r2SCAN meta-GGA run on Y4Sb3 (space group I-43d) finished: maximum on-site magnetic moment = 0.31 μ_B, magnetic polarization J = 0.16 T, magnitude of the spin polarization at the Fermi level = 28 %, energy change from FM to the most stable non-FM ordering = 12 meV per magnetic atom